formula; space group; case; method; remark; mean electron mass [m_e]
AuC₂N₂Na; R3̄, No. 148; +0.5% isotropic strain within the (0001) plane; DFT-PBEsol; -; 0.21
TaNbO5; Cm; -1.5% biaxial strain in the (001) plane; DFT (r2SCAN); -; 0.82
SnGeTi4O12; C2; -; DFT (LDA); doubtful; 1.81
cubic perovskite calcium zirconium oxide; -; -; DFT (LDA); -; 0.49
calcium carbodiimide (CaCN₂); R3̄m, No. 166; -1% isotropic strain within the (0001) plane; DFT-PBEsol; -; 0.60
S₃SeTe₂Zn₆; P3m1, No. 156; +1.6% isotropic strain within the (0001) plane; DFT-PBEsol; -; 0.12
Ga₄SSeTe₂; P3m1, No. 156; -; PBE+D3(BJ); -; 0.14
Mg2Zn2S2SeTe; P1; -1% biaxial strain in the (001) plane; DFT-PBE; -; 0.19
α-sodium metaaluminate; R3̄m, No. 166; under uniaxial strain of -1% in the [11̄00] direction; PBE+D3; -; 0.40
AgF₆Na₅; P2/m, No. 10; +2.4% [100] uniaxial strain, lateral dimensions fixed; DFT-PBE; -; 0.70
MgO₅Sn₂; Cmcm, No. 63; -; DFT-PBE; -; 0.27
In6AlP5As2; R3m; -; DFT-PBEsol; -; 0.04